Calculated properties

formula & symmetry & case & functional & remark & result & experimental value \\
\hline
F at the coincidence interface of Rh(111) with N-terminated WC-type TaN(0001) & - & one solute atom per 1.00 nm², matched at 16:13 surface cells, rotated by 13.9°, TaN strained by 1.5% and 1.5% & r²SCAN & not checked against measurements; an idealized interface, with no sites tried inside the TaN; the fracture surfaces are metastable; the host has moments that may be an artifact & free-surface segregation energy of a substitutional solute in bulk rhodium, segregated to the TaN fracture surface (negative if bound) -6.63 eV & - \\
orthorhombic MoN (molybdenum mononitride) & Pnma & bound H–vacancy pair, with the vacancy on the N site,, H adjacent to 6 Mo & r²SCAN & rough, from a coarse k-mesh & defect relaxation volume -1.0 Å^3 & - \\
the reaction O2* → 2 O* on Ir(111) precovered with 1.9 (EtCp) per nm² & - & 1.61 nm² cell & harmonic transition-state theory on r²SCAN+rVV10//rev-vdW-DF2 & the same calculation in rev-vdW-DF2 missed its lab check on clean surfaces' barriers; any barrier to entering the layer is left out & log10 of the reactive sticking coefficient at 300 °C, neglecting site blocking by the layer 0.0 & - \\
gas-phase reaction WOBr4 + NH3 → WOBr3(NH2) + HBr & - & - & PBE0-D3(BJ)//ωB97M-V & not checked against measurements; the barrier from the reactants' complex may be much higher & ΔH‡ (298 K), one step, relative to separated reactants 53.0 kJ mol⁻¹ & - \\
Ni2Si & Pnma & (101) surface, outer planes as cut: Ni/Ni/Si/Ni at depths of 0.0/0.9/1.1/1.4 Å, axes: 5.0 × 3.7 × 7.0 Å & r²SCAN+rVV10//rev-vdW-DF2 & not checked against measurements & work function Φ 4.7 eV & Ni2Si (Pnma): work function 4.94 eV \\
Ta single atom + V_Se(top) in free-standing 1T-PtSe$_{2}$ monolayer & - & - & HSE06+rVV10 on r²SCAN+rVV10 geometries & not checked against measurements; may not be converged; assumes that the spin changes freely; a lower state that displaces an atom of the sheet isn't counted; a site away from the opening is lower & through-sheet diffusion barrier from the deepest site 3.84 eV & - \\
amorphous SiO2 of low density & - & one Ar atom, at one cell's bottleneck, in a ring of 10 Si and 10 O atoms, centred 2.87 Å from the nearest atom of the undisturbed glass, closest contact Ar to O 2.97 Å, at the transition state & r²SCAN+rVV10 & the glass is a bond-switching model; the top is approximate, as no saddle converged & highest harmonic normal-mode frequency of the gas species with the glass network fixed 130 1/cm; rigid-host harmonic frequency ω of guest mode 2 (in descending order of frequency) 70 1/cm & - \\
amorphous phase of InGaZnO$_{4}$ (270 K/ps quench) & - & O atom (bonded to 2 In and 1 Ga; to 3 In and 1 Ga without the defect; 3.57 Å from the defect) at an O vacancy (charge 0; the missing O was bonded to 1 In, 1 Ga and 1 Zn; nearest metals Zn at 1.3 Å, Ga at 2.0 Å, In at 2.4 Å, Ga at 3.2 Å and Ga at 3.5 Å) & LAK on r²SCAN geometries & such values missed their lab check; a learned potential made the glass & ¹⁷O NMR quadrupolar coupling parameter C_Q 4.41 MHz & - \\
α-Al2O3 & R-3c & interstitial Mo & G0W0@r²SCAN + r²SCAN relaxation energies & a lower state may be missing; less sure for a partly filled d or f shell; an unsure finite-size correction; the carriers may be the host's own; a charge may not be stable; the host's gap may be too narrow; the guest may have taken a host atom's site; not converged with the cell's size; not checked against measurements & transition level ε(6+/5+) measured from the VBM 1.35 eV & - \\
a-Si$_{3}$N$_{4}$ surface bearing 4.3 NH$_{2}$ groups and 4.3 NH groups per nm² & - & reaction N-[C2H6ClSi]* + Ru(EtCp)2 → N-Ru(EtCp)* + [C2H6ClSi]EtCp (Ru(EtCp)2 = bis(ethylcyclopentadienyl)ruthenium) at a full inhibitor layer of dichlorodimethylsilane (bound by SiMe2Cl2 + H* → SiC2H6Cl* + HCl; 2.6 per nm²), less one molecule per cell,, 1.16 nm² periodic slab model & rev-vdW-DF2//r²SCAN+rVV10 & not checked against measurements; from a constrained structure, not a true saddle; its edge-sharing tetrahedra may be unusually reactive; one patch of a glass that a learned potential made; the slab has a lower form & E$_{TS}$ − E(separated reactants) 5.07 eV; reaction barrier from the adsorbed state 5.89 eV & - \\
random diamond-cubic Si0.5Ge0.5 alloy & - & - & r²SCAN & - & a 5.553 angstrom; mean d(Ge-Ge) 2.446 angstrom; mean Ge-Si bond distance 2.403 angstrom; mean d(Si-Si) 2.367 angstrom & - \\
C-type scandium(III) oxide & - & - & r²SCAN+rVV10//rev-vdW-DF2 & not checked against measurements; counts from a magnetic state of an element, which rev-vdW-DF2 finds nonmagnetic & harmonic-phonon reaction enthalpy for formation from solid Sc and O$_{2}$ gas (298 K, 1 bar) -3.913 eV/atom & - \\
interstitial C at the 104° (2 -3 5)/(-1 0 -1) asymmetric grain boundary in MnP-type NiSi & - & 147 sites prescreened with a machine-learned potential, this one at rank 3 from the most stable, 0.79 solute atoms per square nanometre & r²SCAN + Landauer transport & this method missed its lab check on pure metals' clean boundaries; may depend on the cell's size; may not be converged & segregation-induced change in GB specific resistance -0.102 fΩ m²; area-normalized resistance 1.83 fΩ m²; average electron reflection coefficient, incident from the (2 -3 5) grain 50.6 %; average electron reflection coefficient, incident from the (-1 0 -1) grain 54.2 %; specific Landauer conductance (per unit area) 0.2855 ×10¹⁵ S/m² & - \\
amorphous phase of In-Ga-Zn-O with 1:3:2 cation stoichiometry & - & Zn atom (bonded to 3 O and 1 H; to 4 O without the defect; 1.77 Å from the defect) at an O vacancy holding one H (charge +1; as H on metal; the missing O was bonded to 2 Ga and 1 Zn; nearest metals Ga at 1.9 Å, Zn at 1.9 Å, Ga at 2.4 Å, Ga at 3.7 Å and Zn at 3.9 Å) & r²SCAN & such values missed their lab check; a learned potential made the glass & ⁶⁷Zn NMR quadrupolar coupling parameter C_Q 12.5 MHz; quadrupole asymmetry parameter η 0.80 & - \\
one Ni atom on free-standing graphene with a single C vacancy under 6% biaxial tensile strain & - & - & RPBE on r²SCAN+rVV10 geometries & the same calculation in r2SCAN+rVV10 missed its lab check; the saddle is unconfirmed & energy at the penetration transition state, referenced to the free atom -6.06 eV; energy difference between the penetration transition state and an adatom on the pristine sheet, positive if the transition state is higher -4.63 eV & - \\
the gas-phase reaction Mo(NEtMe)6 → Mo(NHMe)(NEtMe)5 + C2H4 & - & - & ωB97M-V//PBE0-D3(BJ) & not checked against measurements & reaction enthalpy change, ΔH$_{rxn}$ (298 K) 67.1 kJ mol⁻¹; Gibbs free energy of reaction at 298 K and 1 bar 13 kJ mol⁻¹; Gibbs free energy of reaction at 500 K and 1 bar -24 kJ mol⁻¹; Gibbs free energy of reaction at 700 K and 1 bar -61 kJ mol⁻¹ & - \\
hexagonal Zn (zinc) & P6$_{3}$/mmc & (10-10) facet, slab thickness 15.8 Å, relaxed 1×1 surface cell, interlayer spacing at the cut 1.51 Å & r²SCAN & may depend on the slab's thickness & work function Φ 4.3 eV & Zn (hcp, P63/mmc): work function 4.3 eV \\
the gas-phase dissociative ionization e⁻ + NbOCl → NbO + Cl⁺ + 2 e⁻ & - & - & B2GP-PLYP-D3(BJ)//ωB97X-D3(BJ) & not checked against measurements & 0 K thermochemical limit for the reaction 17.39 eV & - \\
fcc Ir(110) surface covered by a thin Al$_{2}$O$_{3}$ layer quenched from the melt & - & 52×10¹⁴ atoms/cm² in the layer, 2-sample average, 125 Å² lateral cell & r²SCAN & a learned potential made the layer & mean length of the Ir–Al bonds joining the added atoms to the substrate 2.88 angstrom; mean length of the Ir–O bonds joining the added atoms to the substrate 2.14 angstrom & - \\
dissociation of adsorbed MoO$_{2}$I$_{2}$ into adsorbed MoO$_{2}$I and I on Mo(110) & - & - & harmonic transition-state theory on optB88-vdW//rev-vdW-DF2 & the same calculation in rev-vdW-DF2 missed its lab check on barriers; it probably has a faster way to split & log10 k$_{fwd}$ (s⁻¹) at 200 °C 9.6; log10 k$_{fwd}$ (s⁻¹) at 300 °C 10.2; log10 k$_{fwd}$ (s⁻¹) at 400 °C 10.5; log10 of the reaction probability per gas-surface collision at 300 °C 0.0 & - \\
a free-standing (001) film of 6 cation layers cut from polar orthorhombic (Pca21) HfO2 & - & polar axis c, 1×2 cell, with 2 × (OH⁻ added on the positive face and H⁺ added on the negative face), doped with 1 La for Hf and 1 interstitial H per 52 Å² cell, dopants in the outermost cation layer at the polarization's positive face & PBEsol on r²SCAN+rVV10 geometries & not checked against measurements; includes a lasting rearrangement of the host; sensitive to the arrangement of H & vacuum-level step change ΔΔE_vac (doped minus undoped, positive minus negative side of the polarisation) -0.40 eV & - \\
atomic N adsorbed on TiN(111), with a full layer of O in the places of the next N, and H on one O in three & - & 1.08/nm² coverage & vdW-DF2 & not checked against measurements; an idealized termination; a bond of the surface opens & adsorption energy, defined as E(adsorbate/surface) − E(surface) − E(free adsorbate) -6.15 eV; adsorption energy with respect to 1/2 N$_{2}$(g) -1.03 eV & - \\
antipolar orthorhombic (Pbca) ZrO2 with La on 3.12% of the cation sites and Nb on 3.12% of the cation sites & - & stress-free, one quasi-random Zr30LaNbO64 cell & r²SCAN+rVV10 & not checked against measurements & shortest edge length of the pseudo-cubic unit cell 5.049 angstrom; intermediate pseudocubic lattice constant 5.098 angstrom; largest pseudocubic lattice parameter 5.269 angstrom & - \\
beta-Ga2O3 & C2/m & interstitial H next to interstitial O, in its lowest form at each charge & HSE06 & the pair may not be bound; not checked against measurements & relaxation volume in charge state +2 with the Fermi level at the valence band maximum 12.3 Å^3; charge-state +2 relaxation volume, Fermi level pinned to the conduction band edge 27.1 Å^3 & - \\